First-principles data

With rev-vdW-DF2, we obtain for the reaction Ir(CH2CHCH2)(CO)* → Ir(CO)* + CH2CHCH2* on Ir(211) an Ir-C separation at the saddle point for the dissociating bond of 2.27 Å, a magnitude of the imaginary frequency at the transition state in the rigid-slab approximation of 127 cm⁻¹, a net adsorbate charge at the transition state from Bader analysis of -0.08 e and a ΔZPE‡ (forward) of -0.01 eV.
With rev-vdW-DF2, we obtain for the reaction IrCp(CO)* → Ir(CO)* + (Cp)* on Si-terminated IrSi(011) (axes b < a < c) an Ir-C separation at the saddle point for the dissociating bond of 2.47 Å, a magnitude of the imaginary frequency at the transition state in the rigid-slab approximation of 94 cm⁻¹, a net adsorbate charge at the transition state from Bader analysis of -1.35 e and a ΔZPE‡ (forward) of -0.06 eV.